Computed values

compound	space group	method	result
Heusler Au₂InY	-	r2SCAN	Allen-Dynes logarithmic average frequency ωln calculated with the r2SCAN functional 5.8 meV; intrinsic London penetration depth calculated with r²SCAN 40 nm; clean-limit coherence length (r2SCAN) 454 nm; relative width of the superconducting gap distribution on the Fermi surface (r2SCAN functional) 43 %; electron–phonon coupling constant times mean square phonon energy 51 meV²
rhombohedral CNTi₂	R3̄m	r2SCAN	Allen-Dynes logarithmic average frequency ωln calculated with the r2SCAN functional 42.9 meV; intrinsic London penetration depth calculated with r²SCAN 38 nm; clean-limit coherence length (r2SCAN) 321 nm; relative width of the superconducting gap distribution on the Fermi surface (r2SCAN functional) 56 %; λep⟨(ħω)²⟩ with the r²SCAN functional 1208 meV²
ScZrMoTc3	R3m	r2SCAN	Allen-Dynes logarithmic average frequency ωln calculated with the r2SCAN functional 15.1 meV; intrinsic London penetration depth calculated with r²SCAN 56 nm; clean-limit coherence length (r2SCAN) 35 nm; relative width of the superconducting gap distribution on the Fermi surface (r2SCAN functional) 44 %; λep⟨(ħω)²⟩ with the r²SCAN functional 291 meV²; clean-limit depairing current density 90 MA/cm²
ScTiMo2C4	P-3m1	r2SCAN	Allen-Dynes logarithmic average frequency ωln calculated with the r2SCAN functional 32.9 meV; intrinsic London penetration depth calculated with r²SCAN 96 nm; clean-limit coherence length (r2SCAN) 3 nm; relative width of the superconducting gap distribution on the Fermi surface (r2SCAN functional) 22 %; λep⟨(ħω)²⟩ with the r²SCAN functional 2731 meV²